DFT (r2SCAN) gives the AgW₃₁(110) surface (Fm-3m, no. 225) a γ_surf of 3.38 J m-2.
DFT (r2SCAN) predicts that the (110) surface of AgZn2GaS4 (I-4) has a γ_surf of 0.72 J m-2.